Simulation summary

Mo(CO)₆* dissociation into Mo(CO)₅* and CO* on H-precovered Mo(321) (10.8 H/nm²), slab cell with a surface area of 1.67 nm²; harmonic transition-state theory on RPBE//rev-vdW-DF2 (remark: the saddle has no imaginary mode on a rigid slab; may be too fast, as any rise to the separated fragments isn't counted); log10(reaction probability per collision from the gas) at 300 °C, site blocking by the layer ignored: -3.9
an O vacancy in amorphous Ga-Zn oxide (Ga:Zn = 1:5), Fermi level at the conduction band minimum, against ½O2; DFT (r2SCAN) (remark: a learned potential made the glass; not checked against measurements); standard deviation across samples of the minimum formation energy over all sites, charge +2: 0.32 eV
an α-In2Se3-type monolayer of AlInSSe2 (Se-Al-S-In-Se from the bottom), the polar form is the one with its fourfold metal below, uniform polarization reversal at fixed lattice, at the transition state; r2SCAN+rVV10 (remark: not checked against measurements); shortest Al-Se bond distance (Al coordination number 6): 2.45 Å; maximum Al-Se distance for Al with 6 neighbors: 2.56 Å; shortest Al-S bond distance (Al coordination number 6): 2.49 Å; maximum Al-S distance for Al with 6 neighbors: 3.01 Å; In-S distance for In with 4 neighbors: 2.42 Å; shortest In-Se bond distance (In coordination number 4): 2.58 Å
gas-phase formation of TiH₂Cl₂ and SiH₃Cl from TiHCl₃ and SiH₄ via ligand exchange; PBE0-D3(BJ)//ωB97X-D3(BJ) (remark: not checked against measurements; the saddle lies below the separated products); enthalpy of activation at 298 K (singlet pathway, from separated reactants): 81.1 kJ mol⁻¹